First-principles data

crystal  functional  remark  result
AlAs0.625P0.375/gallium phosphide heterojunction, coherently strained to (001)-oriented GaP  HSE06 + SOC  -  CBO (GaP − AlAs0.625P0.375) 0.552 eV; VBO (AlAs0.625P0.375 − GaP) -0.108 eV; calculated band gap Eg of AlAs0.625P0.375 1.77 eV; calculated band gap Eg of GaP 2.22 eV
Pm-3m BaZrO3(110) on P-4m2 AlInP2(100) [zincblende (110)], fit 2  r2SCAN+rVV10  -  work of separation 1.83 J/m2; closest atomic contact across the interface 1.79 Å; interface dipole Δ -1.37 eV
bismuth oxide (010) on top of barium zinc oxysulfide (110)  r2SCAN+rVV10  -  work of separation 0.971 J/m2; closest atomic contact across the interface 1.91 Å; interface dipole Δ -0.113 eV
Sb2Te (0001) on top of Ba2ZnBi2 (010)  r2SCAN+rVV10  this method failed a lab check: work of separation  work of separation 0.532 J/m2